Computed values

revPBE run on SrAl2PbO6 (P4/mmm, No. 123) (remark: doubtful: the average over energy may be far from the value at the Fermi level itself, and can even change the other way) finished: D(E) averaged from about 0.2 eV below to about 0.2 eV above EF = 0.665 states/eV per atom
GGA-PBE run on Pd2Ni2AuIn5 (Pm, No. 6), -1% (001) biaxial strain (remark: doubtful) finished: D(E) averaged from about 0.2 eV below to about 0.2 eV above EF = 0.407 states/eV per atom
GGA-PBEsol run on CaMn2Sb2 (P-3m1, No. 164), -1.6% (0001) biaxial strain (remark: doubtful) finished: D(E) averaged from about 0.2 eV below to about 0.2 eV above EF = 0.359 states/eV per atom
GGA-PBE run on fcc antimony (Fm-3m, No. 225) finished: D(E) averaged from about 0.2 eV below to about 0.2 eV above EF = 0.721 states/eV per atom